Calculated properties

3C-silicon carbide in F-43m, Ag atom occupying a C lattice site, [defect] = 1×10²⁰ cm⁻³, q = +3, ignoring scattering from mobile carriers / r²SCAN + T-matrix and Boltzmann transport (remark: this method missed its lab check on dopants that give free carriers; the defect's scattering is probably a little low) / lattice thermal conductivity at 300 K (with only the defect's force-constant change): 247 W/(m K)